Computed values

Crystal; Symmetry; Theory; Calculated band-gap energy [eV]
Na2LiPdH6; Fm-3m; r²SCAN; 0.00